| Compound | Symmetry | Case | Theory | Remark | Result |
|---|---|---|---|---|---|
| bare TiN(100) | - | reaction SiMe3(NHSiMe3) → SiMe3* + NHSiMe3* (SiMe3(NHSiMe3) = hexamethyldisilazane), 1.16 nm² cell | rev-vdW-DF2//r²SCAN+rVV10 | not checked against measurements | energy of the adsorbed products relative to the separated reactants -0.45 eV |
| Si dangling bond back-bonded to two Si and one O near the HfO<sub>2</sub>/Si(001) interface | - | 0.6 Å into the Si from interface 2, the lower (001) face of Si against HfO2, total charge 0, reaction: Si-H + H′2 → Si-H′ + HH′ | HISS + transition-state theory with a kT/h prefactor | one path at one site in one model; the products have a lower arrangement; the same calculation in HSE06 missed its lab check | base-10 logarithm of the reverse rate constant (s⁻¹) including zero-point energy at 125 °C -5.8; base-10 logarithm of the reverse rate constant (s⁻¹) including zero-point energy at 400 °C 2.1 |
| gas-phase dissociative electron attachment e⁻ + SnCl4(PMe3) → SnCl3(PMe3)⁻ + Cl | - | - | PBE0-D3(BJ)//ωB97X-D3(BJ) | not checked against measurements | 0 K thermochemical limit for the reaction 0.12 eV |
| amorphous mixed oxide of indium, gallium and zinc in the atomic proportions 1:4:1 | - | O atom (bonded to 3 Ga; 3.26 Å from the defect) at interstitial H (charge -1; as a hydroxyl; nearest metals Ga at 2.4 Å, Ga at 2.5 Å, Ga at 2.9 Å, In at 3.1 Å and Ga at 3.3 Å) | HSE06 on r²SCAN geometries | such values missed their lab check; a learned potential made the glass; metals trap two of the electrons, and in HSE06 such forms are almost never as stable as charge +1 | C_Q(¹⁷O) 5.03 MHz |
| Pca2₁ Hf<sub>0.5</sub>Zr<sub>0.5</sub>O<sub>2</sub> with 6.25% La on cation sites, compensated by vacancies on 1.56% of O sites | - | stress-free, one quasi-random Hf15Zr15La2O63 cell | PBEsol | not checked against measurements | B<sub>VRH</sub> 198 GPa; Hill average of the shear modulus, μ<sub>H</sub> 97 GPa |
| the gas-phase dissociation Sn(O)Me2 → SnMe2 + O | - | - | ωB97M-V//ωB97X-D3(BJ) | not checked against measurements | dissociation energy at 0 K 3.55 eV |
| wurtzite AlN(0001) sandwiched between short-circuited Ru(0001) electrodes | - | 8 cation planes thick, hcp Ru strained to fit the film, abrupt single-domain model | HSE06 band edges on the r²SCAN+rVV10 line-up | this method missed its lab check; sensitive to the k-mesh | n-type Schottky barrier with polarisation pointing away from the interface 3.13 eV; n-type SBH (polarization into the interface) 3.28 eV; φ<sub>Bp</sub> at the interface where P points from the electrode into the film 2.54 eV; hole injection barrier at the electrode to which the polarization points 2.39 eV |
| bare (110) face of tungsten | - | pyrrole adsorbed, 1.13 nm² cell | transition-state theory on rev-vdW-DF2//r²SCAN+rVV10 | this method missed its lab check on desorption | Arrhenius desorption activation energy of the intact molecule at 250 °C 2.35 eV; base-10 logarithm of the rate constant for desorption of the intact molecule in s⁻¹ at 150 °C -9.3; base-10 logarithm of the rate constant for desorption of the intact molecule in s⁻¹ at 250 °C -4.0; base-10 logarithm of the rate constant for desorption of the intact molecule in s⁻¹ at 350 °C -0.3; base-10 logarithm of the rate constant for desorption of the intact molecule in s⁻¹ at 450 °C 2.2 |
| amorphous InGaZnO4 | - | O atom (bonded to 2 In and 1 Ga; 3.16 Å from the defect) at an O vacancy (charge +2; the missing O was bonded to 2 In, 1 Ga and 1 Zn; nearest metals In at 2.3 Å, In at 2.3 Å, Zn at 2.5 Å, Ga at 2.9 Å and Ga at 3.2 Å) | LAK on r²SCAN geometries | such values missed their lab check; a learned potential made the glass | C_Q(¹⁷O) 4.82 MHz |
| Sb-doped InGaZnO<sub>4</sub> (R3m, 6.25% of In sites, 7.7×10²⁰ cm⁻³) | - | crystal with Ga and Zn in separate layers, periodic array of neutral dopants, at the undoped r2SCAN lattice, no spin-orbit coupling | TASK on r²SCAN geometries | not checked against measurements | doping-induced valence band edge shift (aligned at the host cores) -0.007 eV; spectral weight retained by the valence band edge 100 %; percentage contribution of antimony to the valence band maximum (VBM) 0.0 % |
| w-Al<sub>0.67</sub>Sc<sub>0.33</sub>N:La with La at 8.33% of cation sites | - | (0001) film at -1% biaxial strain, one quasi-random Al28Sc16La4N48 cell, lowest unconstrained path found for polarization reversal in 48 formula units | HSE06 on r²SCAN+rVV10 geometries | not checked against measurements | polarisation switching barrier 56.7 meV per formula unit |
| gaseous Al(iPr-amd)Cl2 | - | 10 Pa in 100 Pa of N2, iPr-amd: N,N'-diisopropylacetamidinate | unimolecular rate theory on ωB97M-V//PBE0-D3(BJ) | this method missed its lab check on main-group rates | log k upper limit (base 10, k in s⁻¹) for total one-step unimolecular decomposition at 100 °C -22.5; log k upper limit (base 10, k in s⁻¹) for total one-step unimolecular decomposition at 200 °C -14.1; log k upper limit (base 10, k in s⁻¹) for total one-step unimolecular decomposition at 300 °C -8.1; log k upper limit (base 10, k in s⁻¹) for total one-step unimolecular decomposition at 400 °C -3.9; lower bound on decomposition temperature T<sub>dec</sub>, defined by a total one-step unimolecular rate of 0.01 s⁻¹ 455 °C |
| amorphous Al<sub>2</sub>O<sub>3</sub> with 7.2×10¹⁴ OH/cm² | - | reaction O-H* + HfCp2Cl2 → O-Hf(C5H5)Cl2* + CpH (HfCp2Cl2 = dichlorobis(cyclopentadienyl)hafnium), 1.11 nm² cell | r²SCAN+rVV10 | this method missed its lab check on barriers; one patch of a glass that a learned potential made; the slab has a lower form | activation barrier from the adsorbed state 0.95 eV; transition-state level, with the zero of energy at the separated reactants -0.44 eV |
| oxygen vacancy with 2 incorporated hydrogen atoms near the interface of amorphous Al<sub>2</sub>O<sub>3</sub> on amorphous InGa<sub>3</sub>Zn<sub>2</sub>O<sub>8</sub> | - | 0.3 Å into the amorphous InGa3Zn2O8 from interface 1 | HISS | one site in one model; not checked against measurements | E<sub>bind</sub>(2 H) referenced to free atoms, positive for binding, q = +1 for both initial and final states 3.02 eV; E<sub>bind</sub>(2 H) referenced to free atoms, positive for binding, q = 0 for both initial and final states 3.81 eV; E<sub>bind</sub>(2 H) referenced to free atoms, positive for binding, at E<sub>F</sub> = E<sub>C</sub> of a-InGa<sub>3</sub>Zn<sub>2</sub>O<sub>8</sub> 4.12 eV |
| CF<sub>4</sub> adsorbate on a hydroxylated monoclinic HfO<sub>2</sub>(-111) surface with terminal and bridging OH coverages of 2.3 and 2.3 per nm², respectively | - | coverage 0.76 per nm², intact | r²SCAN+rVV10 | - | total Bader charge summed over the adsorbate atoms, net of nuclear charge -0.02 e; ΔE<sub>vac</sub> on adsorption -0.16 eV |
| zinc-blende InP | F-43m | O<sub>P</sub> center, charge +1, no free-carrier scattering, 1e20 defects/cm³ | PBEsol (partly with r²SCAN force constants) + T-matrix and Boltzmann transport | the same calculation in r2SCAN missed its lab check on dopants that give free carriers; the change in the bonds probably reaches beyond the atoms calculated | lattice thermal conductivity at 300 K with defect scattering from the mass difference only 49.2 W/(m K) |
| C | Fd-3m | S on C's site, charge +2, no free-carrier scattering | r²SCAN + T-matrix and Boltzmann transport | this method missed its lab check on dopants that give free carriers | lattice thermal conductivity at 300 K for a defect concentration of 1 × 10¹⁷ cm⁻³ 2330 W/(m K); lattice thermal conductivity at 300 K for a defect concentration of 1 × 10¹⁸ cm⁻³ 2250 W/(m K); lattice thermal conductivity κ<sub>l</sub> (300 K, 1e19 defects/cm³) 1810 W/(m K); phononic thermal conductivity at 300 K with 1 × 10²⁰ defects per cubic centimeter 968 W/(m K); phonon thermal conductivity at 300 K and a defect density of 1 × 10²¹ cm⁻³ 403 W/(m K) |
| hydroxylated bixbyite Y<sub>2</sub>O<sub>3</sub>(111) [3.1 bridging OH nm⁻², 1.0 OH nm⁻² → Cl] | - | 1.94 nm² cell | r²SCAN+rVV10 | from a provisional projection | initial mean ICOHP of intact Y–O backbonds, surface Y later bonded to 1 added Cl -3.66 eV; avg. ICOHP (Y–O back bonds, intact), after modification, surface Y bound to 1 added Cl -3.72 eV |
| Hf(NMe2)4 adsorbed on chlorinated rutile TiO2(110), with 2.6 terminal Cl and 2.6 bridging Cl per nm² | - | coverage 0.87 per nm², intact | r²SCAN+rVV10 | partly dissociated, with a bond stretched by over 18%; the gap nearly closes, so it's sensitive to the cell and method; at best metastable, as a reacted form is lower in r2SCAN+rVV10 | total Bader charge summed over the adsorbate atoms, net of nuclear charge 0.69 e; ΔE<sub>vac</sub> on adsorption -1.75 eV; unsigned net spin moment of the adsorbate by Hirshfeld population analysis 0.49 Bohr magnetons |
| h-BN | P63/mmc | O on N's site, at the measured lattice, charge 0, spin 1/2, about Cs symmetry, nucleus: N with 3 B at 1.42 to 1.47 Å, 1.47 Å from the atom with the most spin, mean of 2 alike | r²SCAN on HSE06 geometries | - | e²Qq/h (¹⁴N) -0.61 MHz; spin density integrated over the atom's Voronoi cell 0.022 electrons |
| Ti(CH<sub>3</sub>)Cl<sub>3</sub>(ads) + AlH<sub>3</sub>(ads) → Ti(CH<sub>3</sub>)Cl<sub>2</sub>(ads) + AlH<sub>3</sub>Cl(ads) on Al-terminated γ-TiAl(110) | - | - | rev-vdW-DF2 | - | length of the breaking Ti-Cl bond in the transition state 3.57 Å; TS Cl···Al distance (bond formation) 2.36 Å; magnitude of the imaginary frequency at the transition state in the rigid-slab approximation 123 1/cm; net Bader charge on the adsorbate in the activated complex -2.19 e; ΔE<sub>ZPE</sub>‡ for the forward reaction 0.01 eV |
| isolated neutral Sc–Co diatomic system | - | lowest electronic state found, spin-unrestricted | scalar-relativistic r²SCAN | - | expectation value of the S² operator with the atoms 0.2 Å apart 6.02; expectation value of the S² operator with the atoms 0.25 Å apart 0.00; expectation value of the S² operator with the atoms 0.3 Å apart 0.00; expectation value of the S² operator with the atoms 0.35 Å apart 0.00; expectation value of the S² operator with the atoms 0.4 Å apart 2.01; expectation value of the S² operator with the atoms 0.45 Å apart 2.15 |
| [NbOCl(OH)3(H2O)]⁻(aq) | - | S = 0 state in an octahedral environment | ωB97M-V/SMD//B3LYP-D4 with 12 explicit outer waters | - | total IAO charge on the outer water molecules -0.09 e |
| gaseous Nb(SiH3)Cl4⁻ | - | doublet, anion of: tetrachloro(silyl)niobium | ωB97X-D3(BJ) | - | zero point energy (ZPE) 0.791 eV |